First-principles data

crystal & space group & method & result \\
\hline
Ca2Rh3Al9 & No. 15 & DFT (r2SCAN) & average partial charge on calcium by Bader partitioning 1.29 e; average partial charge on rhodium by Bader partitioning -4.09 e; average partial charge on aluminum by Bader partitioning 1.08 e \\
Ba2Ga5Ge3 & No. 72 & DFT (r2SCAN) & average partial charge on barium by Bader partitioning 1.26 e; average partial charge on gallium by Bader partitioning -0.11 e; average partial charge on germanium by Bader partitioning -0.67 e \\
Na2CuF4 & No. 14 & r²SCAN+U & average partial charge on sodium by Bader partitioning 0.90 e; average partial charge on copper by Bader partitioning 1.40 e; average partial charge on fluorine by Bader partitioning -0.80 e \\
MgVPd6 & No. 123 & DFT (r2SCAN) & average partial charge on magnesium by Bader partitioning 1.61 e; average partial charge on vanadium by Bader partitioning 1.32 e; average partial charge on palladium by Bader partitioning -0.49 e \\
Ba3SrRu2O9 & No. 164 & DFT (r2SCAN) & average partial charge on barium by Bader partitioning 1.60 e; average partial charge on strontium by Bader partitioning 1.57 e; average partial charge on ruthenium by Bader partitioning 2.09 e; average partial charge on oxygen by Bader partitioning -1.17 e \\
Pd6CuAg & No. 123 & DFT (r2SCAN) & average partial charge on palladium by Bader partitioning -0.08 e; average partial charge on copper by Bader partitioning 0.32 e; average partial charge on silver by Bader partitioning 0.16 e \\
Zr3CoAu & No. 12 & DFT (r2SCAN) & average partial charge on zirconium by Bader partitioning 1.19 e; average partial charge on cobalt by Bader partitioning -1.89 e; average partial charge on gold by Bader partitioning -1.68 e \\
Ba2AlAmO5 & No. 4 & DFT (r2SCAN) & average partial charge on barium by Bader partitioning 1.55 e; average partial charge on aluminum by Bader partitioning 2.54 e; average partial charge on americium by Bader partitioning 1.99 e; average partial charge on oxygen by Bader partitioning -1.53 e \\
Ta4Ni9Cu3 & No. 25 & DFT (r2SCAN) & average partial charge on tantalum by Bader partitioning 1.34 e; average partial charge on nickel by Bader partitioning -0.49 e; average partial charge on copper by Bader partitioning -0.31 e \\
YMgCu2Si2 & No. 164 & DFT (r2SCAN) & average partial charge on yttrium by Bader partitioning 1.68 e; average partial charge on magnesium by Bader partitioning 1.63 e; average partial charge on copper by Bader partitioning -0.66 e; average partial charge on silicon by Bader partitioning -1.00 e \\
BaIn4 & No. 12 & DFT (r2SCAN) & average partial charge on barium by Bader partitioning 1.20 e; average partial charge on indium by Bader partitioning -0.30 e \\
NdAuSb2 & P4/nmm & r²SCAN+rVV10 & average partial charge on neodymium by Bader partitioning 1.53 e; average partial charge on gold by Bader partitioning -0.57 e; average partial charge on antimony by Bader partitioning -0.48 e \\
LaY2Pt4 & Immm & DFT (r2SCAN) & average partial charge on lanthanum by Bader partitioning 1.71 e; average partial charge on yttrium by Bader partitioning 1.77 e; average partial charge on platinum by Bader partitioning -1.31 e \\
K4Pa3Si4O17 & No. 12 & DFT (r2SCAN) & average partial charge on potassium by Bader partitioning 0.90 e; average partial charge on protactinium by Bader partitioning 2.96 e; average partial charge on silicon by Bader partitioning 3.31 e; average partial charge on oxygen by Bader partitioning -1.51 e \\
Tl2AgPdCl6 & No. 87 & r²SCAN+rVV10 & average partial charge on thallium by Bader partitioning 0.80 e; average partial charge on silver by Bader partitioning 0.75 e; average partial charge on palladium by Bader partitioning 0.88 e; average partial charge on chlorine by Bader partitioning -0.54 e \\
La3Rh2Cu2Ge2Si2 & Immm & DFT (r2SCAN) & average partial charge on lanthanum by Bader partitioning 1.52 e; average partial charge on rhodium by Bader partitioning -0.94 e; average partial charge on copper by Bader partitioning -0.52 e; average partial charge on germanium by Bader partitioning -0.95 e; average partial charge on silicon by Bader partitioning 0.14 e \\
SrMg4Ga4 & No. 137 & DFT (r2SCAN) & average partial charge on strontium by Bader partitioning 1.40 e; average partial charge on magnesium by Bader partitioning 1.47 e; average partial charge on gallium by Bader partitioning -1.82 e \\
Ta5AlSi2 & I4/mcm & DFT (r2SCAN) & average partial charge on tantalum by Bader partitioning 0.53 e; average partial charge on aluminum by Bader partitioning -0.09 e; average partial charge on silicon by Bader partitioning -1.27 e \\
La4PdSe2S & No. 10 & r²SCAN+rVV10 & average partial charge on lanthanum by Bader partitioning 1.55 e; average partial charge on palladium by Bader partitioning -1.73 e; average partial charge on selenium by Bader partitioning -1.46 e; average partial charge on sulfur by Bader partitioning -1.55 e \\
Ba4Ca5 & No. 139 & DFT (r2SCAN) & average partial charge on barium by Bader partitioning 0.53 e; average partial charge on calcium by Bader partitioning -0.43 e \\
Ba7Zr(BO3)6 & R-3 & DFT (r2SCAN) & average partial charge on barium by Bader partitioning 1.63 e; average partial charge on zirconium by Bader partitioning 2.71 e; average partial charge on boron by Bader partitioning 2.39 e; average partial charge on oxygen by Bader partitioning -1.58 e \\
CdZn3O4 & No. 31 & DFT (r2SCAN) & average partial charge on cadmium by Bader partitioning 1.22 e; average partial charge on zinc by Bader partitioning 1.28 e; average partial charge on oxygen by Bader partitioning -1.27 e \\
BiCoSeO6 & No. 163 & r²SCAN+U & average partial charge on bismuth by Bader partitioning 2.15 e; average partial charge on cobalt by Bader partitioning 1.54 e; average partial charge on selenium by Bader partitioning 2.87 e; average partial charge on oxygen by Bader partitioning -1.09 e \\
Sc3RuPt2 & No. 164 & DFT (r2SCAN) & average partial charge on scandium by Bader partitioning 1.62 e; average partial charge on ruthenium by Bader partitioning -1.29 e; average partial charge on platinum by Bader partitioning -1.79 e \\